DFT results

Task: estimate the SevenNet-0 (machine-learned potential) result for InAl7As7P (Cm) (+3% biaxial strain in the (100) plane).
Answer: strain energy per atom 16.68 meV per atom and average in-plane stress (tensile positive) 3.567 GPa

Q: What does DFT (r2SCAN) give for Ag6Ge2O7 (P21) (uniaxially strained by +2% along [001], zero transverse strain)?
A: The strain energy per atom is 1.420 meV per atom and the uniaxial stress σ (positive in tension) is 1.534 GPa.

Q: What does SevenNet-l3i5 (machine-learned potential) give for PtPd3Ni4 (I4/mmm) (biaxial ε∥ = -3%, (001) plane)?
A: The strain energy per atom is 14.57 meV per atom and the average in-plane stress (tensile positive) is -6.193 GPa.

Task: estimate the DFT (LDA) result for SrO2 (strontium peroxide) (I4/mmm) (uniaxially strained by +2% along [100]).
Answer: strain energy per atom 2.553 meV per atom and uniaxial stress σ (positive in tension) 3.085 GPa

Q: What does DFT (PBEsol) give for Sr2RuFeO6 (C2/m) (uniaxially strained by +1% along [100]) (remark: doubtful)?
A: The strain energy per atom is 0.760 meV per atom and the uniaxial stress σ (positive in tension) is 1.886 GPa.

Task: estimate the optPBE-vdW result for Cu2ZnGeTe4 (I-4) (uniaxially strained by +0.5% along [001]).
Answer: strain energy per atom 0.072 meV per atom and uniaxial stress σ (positive in tension) 0.191 GPa

Task: estimate the MACE-MPA-0 (machine-learned potential) result for Y6AsP4Bi (C2/m) (+1.6% uniaxial strain along [001], other dimensions held).
Answer: strain energy per atom 2.727 meV per atom and uniaxial stress σ (positive in tension) 2.195 GPa

Task: estimate the GFN1-xTB (tight binding) result for Pt7Cu (Fm-3m) (uniaxially strained by +1% along [111]).
Answer: strain energy per atom 0.148 meV per atom and uniaxial stress σ (positive in tension) 0.385 GPa

Task: estimate the PET-OMAD-S+D3(BJ) (machine-learned potential) result for CS2 (carbon disulphide) (P42/mnm) (biaxial ε∥ = +0.75%, (001) plane) (remark: doubtful: it relaxed to a cell whose proportions differ from the given one's by over 8%).
Answer: strain energy per atom 0.284 meV per atom and average in-plane stress (tensile positive) 0.164 GPa

Task: estimate the PET-OMat-S (machine-learned potential) result for B7As3Sb4 (R3) (-3.6% biaxial strain parallel to (0001), zero out-of-plane strain).
Answer: strain energy per atom 41.50 meV per atom and average in-plane stress (tensile positive) -12.24 GPa

Q: What does DFT (r2SCAN) give for AgCdGaTe2Se (Cc) (biaxial ε∥ = +1.5%, (100) plane)?
A: The strain energy per atom is 3.276 meV per atom and the average in-plane stress (tensile positive) is 1.218 GPa.

Q: What does DFT (r2SCAN) give for InMnVF6 (P312) (-3.6% uniaxial strain along [11-20], other dimensions held) (remark: doubtful: the cells may be in different spin or electronic states, so their differences needn't come from the stated change)?
A: The strain energy per atom is -15.02 meV per atom.

Task: estimate the PET-OMat-S (machine-learned potential) result for Zr4P3O (Cmmm) (+1.2% shear, axes [001] and [010]).
Answer: strain energy per atom 0.310 meV per atom and shearing stress (τ) 0.502 GPa

Q: What does PET-OMat-S (machine-learned potential) give for Fe3PtPd2Ni2 (Amm2) (biaxial ε∥ = -0.5%, (010) plane)?
A: The strain energy per atom is 0.424 meV per atom and the average in-plane stress (tensile positive) is -1.046 GPa.

Q: What does DFT (LDA) give for a sheet of ScAlCl6 (+0.75% biaxial strain in its plane)?
A: The strain energy per atom is 0.600 meV per atom and the average in-plane stress (tensile positive) is 0.322 N/m.

Q: What does DFT (r2SCAN) give for Fe4Si3Ge3 (C222) (uniaxially strained by -1.5% along [001])?
A: The strain energy per atom is 2.284 meV per atom and the uniaxial stress σ (positive in tension) is -3.842 GPa.

Q: What does rigid-ion Morse (force field) give for Al4ZrTi2O12 (R-3) (uniaxially strained by -1.5% along [11-20])?
A: The strain energy per atom is 2.160 meV per atom and the uniaxial stress σ (positive in tension) is -4.746 GPa.

Q: What does SevenNet-0 (machine-learned potential) give for K2BaPtO4 (I-4m2) (biaxial ε∥ = +1%, (001) plane)?
A: The strain energy per atom is 1.758 meV per atom and the average in-plane stress (tensile positive) is 1.485 GPa.

Task: estimate the PET-MAD-S 1.6 (machine-learned potential) result for AuIn2 (Fm-3m) (uniaxially strained by +0.75% along [111]).
Answer: strain energy per atom 0.147 meV per atom and uniaxial stress σ (positive in tension) 0.304 GPa

Task: estimate the rev-vdW-DF2 result for epsilon-indium monoselenide (P-6m2) (uniaxially strained by +3.6% along [11-20], zero transverse strain).
Answer: strain energy per atom 6.566 meV per atom and uniaxial stress σ (positive in tension) 1.895 GPa

Task: estimate the N12 result for In3GaAs2Sb2 (Amm2) (biaxial ε∥ = -1%, (010) plane).
Answer: strain energy per atom 1.971 meV per atom and average in-plane stress (tensile positive) -1.000 GPa

Q: What does DFT (PBEsol) give for Cd2TaN3 (C2/m) (+1.6% uniaxial strain along [100])?
A: The strain energy per atom is 1.891 meV per atom and the uniaxial stress σ (positive in tension) is 3.001 GPa.

Q: What does PET-OMat-S (machine-learned potential) give for CoCu2 (P-3m1) (-3% biaxial strain in the (0001) plane)?
A: The strain energy per atom is 24.85 meV per atom and the average in-plane stress (tensile positive) is -12.54 GPa.

Task: estimate the DFT (r2SCAN) result for Ba3Mg3In2Ga (P-62m) (+3% biaxial strain in the (11-20) plane) (remark: doubtful).
Answer: strain energy per atom 7.522 meV per atom